Q: What does r2SCAN meta-GGA give for tetragonal ErScZr$_2$Ru$_4$ (space group P4/mmm)?
A: The ΔH$_f$ is -0.66 eV/atom.

Task: estimate the ensemble Monte Carlo (on r²SCAN's valleys corrected by HSE06) result for Hg3Zn3Se2S4 (space group P-4m2) (bands: hse06, direction: fastest, kelvin: 300, field: 100, length: 50).
Answer: average electron transit velocity for the first 50 nm traveled in a 100 kV/cm field 3.42 10⁷ cm/s and electron drift mobility in the field direction from Monte Carlo simulation 720 cm²/Vs

Task: estimate the DFT (PBEsol) result for CrB-type CaSi (space group Cmcm).
Answer: net magnetic moment μ 0.00 μB per atom

Q: What does r2SCAN meta-GGA give for the (100) face of orthorhombic Sn$_7$GeO$_{16}$ (space group Immm)?
A: The ionization potential (IP) is 7.75 eV.

Q: What does r2SCAN meta-GGA give for the (010) face of orthorhombic Cu$_2$SiTe$_3$ (space group Cmc2$_1$)?
A: The surface energy γ is 0.28 J m⁻².

Task: estimate the r2SCAN meta-GGA result for hexagonal Hf$_{18}$Rh$_2$Bi$_7$ (space group P$\bar{6}$2m).
Answer: ΔH$_f$ -0.31 eV/atom

Q: What does r²SCAN's bands fitted to HSE06's (with spin-orbit coupling) give for triclinic Mg$_3$CdSb$_8$ (space group P1)?
A: The bandgap of the input band structure (HSE06 with SOC) is 1.35 eV.

Q: What does isotropic Eliashberg theory in r²SCAN give for monoclinic ScTi$_4$N$_5$ (space group C2/m)?
A: The superconducting T$_c$ within the isotropic approximation to Eliashberg theory is 5.9 K.

Task: estimate the r2SCAN meta-GGA result for cubic potassium silicofluoride.
Answer: mass density 2.82 g/cm³, energy above the convex hull of competing phases -73 meV atom⁻¹ and cohesive energy (E$_{coh}$) 4.71 eV/atom
In the lab, K2SiF6 (Fm-3m) shows a density of 2.66 g/cm³ (cubic).

Q: What does Boltzmann equation in the hybrid HSE06 give for tetragonal KCaWReO$_8$ (space group I$\bar{4}$) (temperature: 300)?
A: The directionally averaged HSE06 κ$_L$ at room temperature is 0.67 W/m-K, the average phonon linewidth-to-frequency ratio at room temperature from the Boltzmann transport equation with HSE06 is 7.82 % and the relative coherence contribution to the lattice thermal conductivity at room temperature (BTE, HSE06) is 62.20 %.

Q: What does r2SCAN meta-GGA give for SrZn2Al2Ge2 (space group P-3m1)?
A: The average volume per atom is 22.1 Å³/atom.

Q: What does DFT (PBEsol) give for TiNb2MoB4C2 (space group R3m)?
A: The shear modulus is 182 GPa and the Young's modulus of elasticity is 455 GPa.